| formula | space group | theory | remark | CBM effective mass [m_e] |
|---|---|---|---|---|
| Ti2N2O | #36 | r2SCAN meta-GGA | - | 0.93 |
| Cs2BaSnI6 | #83 | r2SCAN meta-GGA | doubtful | 0.26 |
| ordered PbHf0.5Ti0.5O3 | #38 | DFT (PBE) | doubtful | 1.16 |
| ordered Ge1.5Si1.5N4 | #5 | r2SCAN meta-GGA | - | 0.37 |